First-principles data

With r2SCAN, we obtain for Nb₃Tc₄Ga₂ [I4/mmm] a net magnetic moment μ of 0.0 Bohr magnetons per atom.
Calculations on TlVCl6 [C2/c] with r2SCAN+rVV10 yield a net magnetic moment μ of 0.0 Bohr magnetons per atom.